Computed values

1. rhombohedral Mg4ZnO5 (space group No. 166): PBEsol c13 79.12 GPa, c33 340.1 GPa, c44 93.13 GPa, Voigt-Reuss-Hill Poisson ratio ν_VRH 0.233, longitudinal wave speed cL in a polycrystal 8.507 km s⁻¹, transverse wave speed cT in a polycrystalline solid 5.021 km s⁻¹
2. tetragonal CdHg2ZnS4 (space group No. 121): PBEsol c13 57.31 GPa, c33 78.55 GPa, c44 28.81 GPa, Voigt-Reuss-Hill Poisson ratio ν_VRH 0.362, longitudinal wave speed cL in a polycrystal 3.820 km s⁻¹, transverse wave speed cT in a polycrystalline solid 1.778 km s⁻¹
3. trigonal MgCd2STe2 (space group No. 156): N12 c13 27.69 GPa, c33 75.62 GPa, c44 13.24 GPa, Voigt-Reuss-Hill Poisson ratio ν_VRH 0.334, longitudinal wave speed cL in a polycrystal 3.592 km s⁻¹, transverse wave speed cT in a polycrystalline solid 1.792 km s⁻¹
4. monoclinic YAgO2 (space group No. 12): PBEsol (remark: doubtful: it relaxed to a cell whose proportions differ from the given one's by over 8%) c13 83.36 GPa, c33 267.8 GPa, c44 10.30 GPa, Voigt-Reuss-Hill Poisson ratio ν_VRH 0.378
5. RbLi2SeCl (space group I4mm): PBEsol c13 8.78 GPa, c33 24.97 GPa, c44 1.73 GPa
6. rhombohedral SrCaS2O8 (space group No. 148): PBEsol c13 39.91 GPa, c33 68.23 GPa, c44 37.45 GPa, Voigt-Reuss-Hill Poisson ratio ν_VRH 0.297, longitudinal wave speed cL in a polycrystal 5.132 km s⁻¹, transverse wave speed cT in a polycrystalline solid 2.755 km s⁻¹
7. Al2PAs (space group R-3m): PBEsol c13 34.69 GPa, c33 157.6 GPa, c44 30.56 GPa, Voigt-Reuss-Hill Poisson ratio ν_VRH 0.273, empirical Vickers hardness estimate 5.769 GPa, longitudinal wave speed cL in a polycrystal 6.413 km s⁻¹
8. WMo3S8 (space group P-6m2): GFN1-xTB (tight binding) (remark: doubtful: it relaxed to a cell whose proportions differ from the given one's by over 8%) c13 12.23 GPa, c33 82.44 GPa, c44 7.84 GPa, Voigt-Reuss-Hill Poisson ratio ν_VRH 0.291
9. hexagonal AgCu2Pt (space group No. 187): PBEsol c13 109.7 GPa, c33 276.9 GPa, c44 43.67 GPa, Voigt-Reuss-Hill Poisson ratio ν_VRH 0.340, longitudinal wave speed cL in a polycrystal 4.480 km s⁻¹, transverse wave speed cT in a polycrystalline solid 2.204 km s⁻¹
10. rhombohedral CaAgSI (space group No. 166): rVV10 c13 17.32 GPa, c33 41.91 GPa, c44 9.47 GPa, Voigt-Reuss-Hill Poisson ratio ν_VRH 0.304
11. rhombohedral BaSrPdGa (space group No. 160): PBEsol c13 10.10 GPa, c33 20.41 GPa, c44 3.72 GPa, direction-averaged ωp 3.344 eV, in-plane Drude plasma frequency 3.601 eV, directionally averaged resistivity–mean free path product 18.34 10⁻¹⁶ Ω m²
12. rhombohedral Mg3Zn4S7 (space group No. 160): PBEsol c13 43.01 GPa, c33 122.3 GPa, c44 19.45 GPa, Voigt-Reuss-Hill Poisson ratio ν_VRH 0.337, longitudinal wave speed cL in a polycrystal 5.616 km s⁻¹, transverse wave speed cT in a polycrystalline solid 2.787 km s⁻¹
13. rhombohedral CaZn2TeO6 (space group No. 146): PBEsol c13 83.33 GPa, c33 189.9 GPa, c44 49.12 GPa, Voigt-Reuss-Hill Poisson ratio ν_VRH 0.329, longitudinal wave speed cL in a polycrystal 6.053 km s⁻¹, transverse wave speed cT in a polycrystalline solid 3.057 km s⁻¹
14. Ti2InAl (space group P4/mmm): PBEsol c13 75.57 GPa, c33 183.0 GPa, c44 93.41 GPa, direction-averaged ωp 4.049 eV, in-plane Drude plasma frequency 4.697 eV, c-axis Drude plasma frequency 2.249 eV
15. tetragonal Ag2CdI4 (space group No. 111): PBEsol c13 14.54 GPa, c33 21.31 GPa, c44 10.10 GPa, Voigt-Reuss-Hill Poisson ratio ν_VRH 0.329, longitudinal wave speed cL in a polycrystal 2.107 km s⁻¹, transverse wave speed cT in a polycrystalline solid 1.063 km s⁻¹
16. tetragonal Ga5P4As (space group No. 119): LDA c13 61.06 GPa, c33 137.2 GPa, c44 68.20 GPa, Voigt-Reuss-Hill Poisson ratio ν_VRH 0.241, empirical Vickers hardness estimate 8.171 GPa, longitudinal wave speed cL in a polycrystal 5.936 km s⁻¹
17. rhombohedral Al8PAs5Sb2 (space group No. 160): PBEsol c13 35.99 GPa, c33 133.6 GPa, c44 31.88 GPa, Voigt-Reuss-Hill Poisson ratio ν_VRH 0.270, empirical Vickers hardness estimate 5.534 GPa, longitudinal wave speed cL in a polycrystal 5.579 km s⁻¹
18. tetragonal Ag2ZnZrTe4 (space group No. 82): PBEsol c13 43.98 GPa, c33 59.62 GPa, c44 9.22 GPa, Voigt-Reuss-Hill Poisson ratio ν_VRH 0.416, longitudinal wave speed cL in a polycrystal 3.176 km s⁻¹, transverse wave speed cT in a polycrystalline solid 1.203 km s⁻¹
19. rhombohedral Li2HfCl6 (space group No. 148): LDA c13 7.88 GPa, c33 29.85 GPa, c44 6.91 GPa, Voigt-Reuss-Hill Poisson ratio ν_VRH 0.257
20. NbAu2 (space group I4/mmm): WC c13 174.9 GPa, c33 249.9 GPa, c44 99.39 GPa, Voigt-Reuss-Hill Poisson ratio ν_VRH 0.361, longitudinal wave speed cL in a polycrystal 4.197 km s⁻¹, transverse wave speed cT in a polycrystalline solid 1.957 km s⁻¹
21. hexagonal HfSiC2 (space group No. 186): r2SCAN c13 124.8 GPa, c33 282.4 GPa, c44 38.54 GPa, Voigt-Reuss-Hill Poisson ratio ν_VRH 0.335, longitudinal wave speed cL in a polycrystal 5.984 km s⁻¹, transverse wave speed cT in a polycrystalline solid 2.978 km s⁻¹
22. tetragonal KBe4Sb3 (space group No. 123): HSE06 c13 16.34 GPa, c33 53.38 GPa, c44 11.66 GPa, Voigt-Reuss-Hill Poisson ratio ν_VRH 0.316, longitudinal wave speed cL in a polycrystal 3.673 km s⁻¹, transverse wave speed cT in a polycrystalline solid 1.904 km s⁻¹
23. rhombohedral Be2Zn2Se3Te (space group No. 160): PBEsol c13 36.50 GPa, c33 138.6 GPa, c44 28.46 GPa, Voigt-Reuss-Hill Poisson ratio ν_VRH 0.281, longitudinal wave speed cL in a polycrystal 4.639 km s⁻¹, transverse wave speed cT in a polycrystalline solid 2.562 km s⁻¹
24. rhombohedral BaSr2Al3Sn3H3 (space group No. 146): PBEsol c13 20.67 GPa, c33 49.79 GPa, c44 34.30 GPa, Voigt-Reuss-Hill Poisson ratio ν_VRH 0.194, longitudinal wave speed cL in a polycrystal 4.330 km s⁻¹, transverse wave speed cT in a polycrystalline solid 2.669 km s⁻¹
25. tetragonal Ti2WNi (space group No. 123): PBEsol c13 126.8 GPa, c33 278.5 GPa, c44 64.10 GPa, Voigt-Reuss-Hill Poisson ratio ν_VRH 0.352, longitudinal wave speed cL in a polycrystal 5.213 km s⁻¹, transverse wave speed cT in a polycrystalline solid 2.491 km s⁻¹
26. hexagonal Ba2ZnCuP2 (space group No. 187): PBEsol c13 33.63 GPa, c33 99.00 GPa, c44 39.79 GPa, maximum spin magnetic moment on a single atom 0.021 μ_B, direction-averaged ωp 2.635 eV, in-plane Drude plasma frequency 3.130 eV
27. MoIrNiZn (space group I-4m2): PBEsol c13 220.8 GPa, c33 372.8 GPa, c44 98.21 GPa, direction-averaged ωp 3.949 eV, in-plane Drude plasma frequency 4.374 eV, c-axis Drude plasma frequency 2.918 eV
28. YPt2Zn (space group I4/mmm): PBEsol c13 129.3 GPa, c33 221.0 GPa, c44 52.19 GPa, direction-averaged ωp 5.315 eV, in-plane Drude plasma frequency 3.971 eV, c-axis Drude plasma frequency 7.295 eV
29. rhombohedral Bi2S2Se (space group No. 160): rev-vdW-DF2 c13 20.61 GPa, c33 37.07 GPa, c44 21.00 GPa, Voigt-Reuss-Hill Poisson ratio ν_VRH 0.241
30. KHBr2 (space group R-3m): HSE06 c13 8.42 GPa, c33 20.31 GPa, c44 1.16 GPa, Voigt-Reuss-Hill Poisson ratio ν_VRH 0.414, longitudinal wave speed cL in a polycrystal 2.299 km s⁻¹, transverse wave speed cT in a polycrystalline solid 0.882 km s⁻¹
31. hexagonal MoNi2 (space group No. 191): PBEsol c13 129.8 GPa, c33 529.1 GPa, c44 73.09 GPa, Voigt-Reuss-Hill Poisson ratio ν_VRH 0.318, longitudinal wave speed cL in a polycrystal 6.393 km s⁻¹, transverse wave speed cT in a polycrystalline solid 3.304 km s⁻¹
32. Ca2MgS3 (space group P-3m1): PBEsol c13 41.25 GPa, c33 118.7 GPa, c44 47.85 GPa, Voigt-Reuss-Hill Poisson ratio ν_VRH 0.237, longitudinal wave speed cL in a polycrystal 6.769 km s⁻¹, transverse wave speed cT in a polycrystalline solid 3.974 km s⁻¹